DFT results

Within rev-vdW-DF2, N(CH$_3$)$_2$ adsorbed on Al-terminated γ-TiAl(110) is found to have a shortest N–Al bond length between adsorbate and surface of 2.02 Å, a C–H bond length in the adsorbate of 1.10 Å and a C–N bond length in the adsorbate of 1.48 Å.
Within ωB97X-D3(BJ), gaseous MoOFCl⁺ (doublet, cation of: chlorofluorooxomolybdenum) is found to have a molybdenum–oxygen distance of 1.615 Å, a molybdenum–fluorine distance of 1.793 Å, a molybdenum–chlorine distance of 2.160 Å, a Cl–Mo–F angle of 116 degrees, a Cl–Mo–O angle of 110 degrees and a F–Mo–O angle of 112 degrees.
Within r2SCAN+rVV10, the Al(111)/wz-Al$_{0.67}$Sc$_{0.33}$N(0001)/Al(111) heterostructure under short-circuit conditions (8 cation planes thick, ordered alloy with zigzag chains of the rarer cation, fcc Al strained to fit the film, abrupt single-domain model, with 1/3 F added for each outermost cation at its top interface, polarized away from the top interface, planes counted from the interface that the polarization points away from) (remark: not checked against measurements; an electrode reconstructed) is found to have a mean Bader charge per cation in cation plane 7 of 2.23 e and a mean Bader charge per cation in cation plane 8 of 2.07 e.
Within HSE06 hybrid DFT, an O vacancy with extra H and F, near the a-SiO$_2$/a-InGaZnO$_4$ interface (5.6 Å deep in a-SiO$_2$, measured from interface 1) (remark: one site in one model) is found to have a net spin polarization N↑ − N↓ in charge state 0 of 0.00 μB.
a cluster of 5 Cu atoms on the clean Ta termination of θ-TaN(0001) (most stable structure that is 3D or stands on the surface) was studied in DFT (PBEsol), where its shortest Cu-Cu bond length in the cluster equals 2.36 Å, its shortest adsorbate–Ta(surface) distance equals 2.50 Å, its net Bader charge of the cluster equals -1.48 e, its total Hirshfeld spin moment of the cluster equals 0.0 μB and its energy to detach the cluster from the support with its shape held frozen (positive if bound) equals 11.58 eV.
isolated Li atom on substrate-free 1T-PtS$_2$ single layer with a cross-layer S vacancy pair on nearest-neighbour top and bottom sites (at the energy maximum along the penetration reaction coordinate) was studied in r2SCAN+rVV10, where its normal distance to the central plane of the 2D layer equals 0.63 Å, its net Bader charge of Li equals 0.85 e, its Hirshfeld spin moment of Li equals 0.00 μB, its N↑ − N↓ equals 1 μB, its shortest Li-S distance equals 2.17 Å and its shortest Li-Pt distance equals 2.44 Å.
An As dopant on a Si site neighboring a H interstitial (As$_{\mathrm{Si}}$–H$_{\mathrm{i}}$) in 4H-SiC (P6$_3$mc) (4H polytype, charge +1, spin 1/2, on the quasi-cubic site of Si, about Cs symmetry, nucleus: Si with 4 C at 1.87 to 1.88 Å and 1 H at 2.10 Å, 3.23 Å from the atom with the most spin, mean of 2 alike) was studied in PBEsol on HSE06 geometries (remark: this charge is never the stable one), where its Voronoi atomic spin population ρ equals 0.010 electrons.
the gas-phase dissociative ionization e⁻ + GeH(NH2)2 → GeH(NH2) + NH2⁺ + 2 e⁻ was studied in B2GP-PLYP-D3(BJ)//ωB97X-D3(BJ) (remark: not checked against measurements), where its thermochemical onset at 0 K equals 12.93 eV.
Within detailed balance with unit sticking on RPBE//rev-vdW-DF2, AlH(N(CH3)2)2 adsorbed on Al-terminated Al3Ta(110) (remark: the same calculation in rev-vdW-DF2 missed its lab check on binding energies) is found to have a log10 k$_{des}$(200 °C) in s⁻¹ of 2.4, a log10 k$_{des}$(300 °C) in s⁻¹ of 5.4 and a log10 k$_{des}$(400 °C) in s⁻¹ of 7.5.
Within r2SCAN+rVV10, MoO2Cl2 adsorbed on a full inhibitor layer of acetylacetone (enol) (bound by Hacac → C5H7O2* + ½ H2; 2.7 per nm²) on clean tungsten (110) surface (supercell area of 1.48 nm²) (remark: not checked against measurements; it binds more strongly between the inhibitors) is found to have a ΔE$_{ads}$ for the molecularly adsorbed state (negative = stable) of -0.64 eV.
Within r2SCAN+rVV10, aminated monoclinic HfO2(001), with 3.8 bridging NH2 and 3.8 bridging OH per nm², after replacing 2.8 NH2 per nm² by Br (cell area 1.05 nm²) (remark: the starting surface has a lower form) is found to have a back bonds broken per computational cell of 0.0.
Rh6 cluster on freestanding monolayer MoS$_2$ with one in 16 top S atoms missing (most stable structure that is 3D or stands on the surface) was studied in r2SCAN+rVV10 (remark: the program warned about an electronic state), where its shortest Rh-Rh bond length in the cluster equals 2.43 Å, its shortest adsorbate–S(surface) distance equals 2.29 Å, its net Bader charge of the cluster equals 0.46 e, its total Hirshfeld spin moment of the cluster equals 5.9 μB and its energy to detach the cluster from the support with its shape held frozen (positive if bound) equals 8.06 eV.
Within HSE06//r2SCAN+rVV10, restructured a-Al$_2$O$_3$ with F after substituting 2 F for each of 3.6 O atoms per nm² (cell area 1.11 nm²) (remark: a rebuilt layer, which a real surface needn't reach; one patch of a glass that a learned potential made) is found to have a valence-band maximum (VBM) of the upper half-slab on the absolute vacuum scale of -10.11 eV and a lowest unoccupied state in the upper half of the slab, referenced to the vacuum level of -3.42 eV.
Within rev-vdW-DF2//r2SCAN+rVV10, the reaction In(SCH3)2* + CH3SH(g) → In(SCH3)3* + H* (on O) at a top In atom (originally bonded to 5 O) on adsorbate-free In$_2$O$_3$(111) (bixbyite) (cell area 1.78 nm²) (remark: not checked against measurements; a state may be metastable) is found to have a ligand uptake energy (negative = exothermic) of -1.26 eV.
Within r2SCAN meta-GGA, a Ga atom (bonded to 4 O; 3.49 Å from the defect) at an O vacancy (charge 0; the missing O was bonded to 3 In; nearest metals In at 1.7 Å, In at 1.8 Å, In at 2.1 Å, Zn at 3.1 Å and In at 3.2 Å) in InGaZnO$_4$ with an amorphous structure (remark: not checked against measurements; a learned potential made the glass; with the core hole its sign may differ) is found to have an initial-state Ga 1s binding energy relative to the average for gallium in the defect-free film of -0.05 eV and an initial-state Ga 1s core-level binding energy shift relative to the same atom in the defect-free structure of -0.10 eV.
Within ωB97M-V//ωB97X-D3(BJ), gaseous HfCp(OH)2 (name: (cyclopentadienyl)dihydroxohafnium) is found to have a Hf 5d component of the MO hosting the attached electron after geometry relaxation of the anion of 45 %, a Hf 6s component of the MO hosting the attached electron after geometry relaxation of the anion of 36 %, a H 1s component of the MO hosting the attached electron after geometry relaxation of the anion of 5 %, a C 2p component of the MO hosting the attached electron after geometry relaxation of the anion of 4 %, a proportion of the added electron's orbital lying outside the occupied shells of the free atoms at the optimized anion geometry of 9 % and a r$_{rms}$ (added-electron orbital, anion at its optimized geometry) of 2.3 Å.
30° Shockley partials in cubic GaSb (F-43m) (Burgers vector 1/6⟨112⟩, line along ⟨110⟩, glide plane (111), core structure: Ga core: glide set, with its core atoms paired along the line; Sb core: glide set, unreconstructed, dipole array with cores 21 Å apart) was studied in dielectric-dependent r2SCAN hybrid on r2SCAN geometries (remark: the same calculation in HSE06 missed its lab check; the cell has little or no gap, so it may not be converged; an electronic state is unsure; bands overlap or are partly filled), where its highest occupied level relative to the bulk VBM, over both cores (bulk band gap 0.7 eV) equals 0.05 eV and its energy of the lowest empty state with respect to the top of the bulk valence band, taken over both cores, at a bulk energy gap of 0.7 eV equals 0.18 eV.
Within r2SCAN+rVV10//rev-vdW-DF2, the reaction RuCl2(CO)* → RuCl2* + CO* on Ru(0001) (remark: this method puts whole depositions too far uphill) is found to have an energy change of the surface reaction, each species adsorbed on its own of -0.45 eV.
Within HSE06 hybrid DFT, oxygen vacancy near the a-Al$_2$O$_3$/a-InGa$_3$Zn$_2$O$_8$ interface (a-InGa$_3$Zn$_2$O$_8$ side, 2.4 Å from interface 1, local coordination 2 Ga + 2 Zn) (remark: one site in one model; a metastable level; the glass itself may hold the carrier; includes a wider rearrangement of the stack; not converged with the cell's size; this method missed its lab check) is found to have a (+1/0) charge transition level above the VBM of amorphous InGa$_3$Zn$_2$O$_8$ of 2.36 eV, a separation between the amorphous InGa$_3$Zn$_2$O$_8$ conduction-band edge and the +1/0 trap level, E$_C$ − E$_t$ of 0.50 eV, a (+1/0) charge transition level above the VBM of amorphous Al$_2$O$_3$ of 2.11 eV and a separation between the amorphous Al$_2$O$_3$ conduction-band edge and the +1/0 trap level, E$_C$ − E$_t$ of 3.32 eV.
the elementary step MoOCl$_4$* → MoCl$_4$* + O* on NH-covered Mo(110) with 10.7 preadsorbed NH per nm² (A = 1.12 nm²) was studied in harmonic transition-state theory on r2SCAN+rVV10//rev-vdW-DF2 (remark: the same calculation in rev-vdW-DF2 missed its lab check on clean surfaces' barriers; the layer rearranges into a higher form than its reference, and a lower one may exist; may be too fast, as any rise to the separated fragments isn't counted), where its log10(k$_1$/s⁻¹), forward step, T = 200 °C equals 7.0, its log10(k$_1$/s⁻¹), forward step, T = 300 °C equals 8.0, its log10(k$_1$/s⁻¹), forward step, T = 400 °C equals 8.8 and its decadic logarithm of the reactive sticking coefficient at 300 °C in the absence of blocking by the layer equals 0.0.
Within rev-vdW-DF2, AlMe2(OiPr) adsorbed on bare Co(0001) (coverage 0.68 per nm², reacted: split into AlC4H10O (on Co) and CH3 (on Co), 1 Al-C bond opened) (remark: the same calculation in r2SCAN+rVV10 missed its lab check; counts from the monomer, though the vapour can be largely dimers; other products may be lower) is found to have an energy change on reactive adsorption of the gas-phase molecule (negative if exothermic) of -2.01 eV.
IrF$_2$ adsorbed at the (011) face of IrSi with Si termination (axis convention b < a < c) was studied in rev-vdW-DF2 (remark: some starts fell apart, so it may be short-lived), where its shortest Ir–Si bond length between adsorbate and surface equals 2.31 Å, its minimum Ir(ads)-Ir(surf) bond distance equals 2.78 Å and its largest Ir-F bond length inside the adsorbate equals 1.94 Å.
a N$_2$ molecule at an interstitial site in amorphous InGaZnO with an In:Ga:Zn ratio of 4:2:3 (E$_F$ = E$_{CBM}$, with respect to N$_2$(g), site bordering a void, geometry at charge 0: N$_2$ molecule, both N atoms without metal bonds) was studied in HSE06 (relaxed in HSE06) (remark: a learned potential made the glass; not checked against measurements; without dispersion; one site in one model), where its energy of formation for charge state 0 equals 1.27 eV.
c-[CH$_2$CH$_2$CH$_2$CHCH] adsorbed on Al$_3$Ti(110) with Al termination was studied in r2SCAN+rVV10//rev-vdW-DF2 (remark: the same calculation in rev-vdW-DF2 missed its lab check on binding energies), where its G$_{ads}$ (harmonic), 10 Pa, 200 °C equals 0.64 eV, its G$_{ads}$ (harmonic), 10 Pa, 300 °C equals 0.87 eV and its G$_{ads}$ (harmonic), 10 Pa, 400 °C equals 1.10 eV.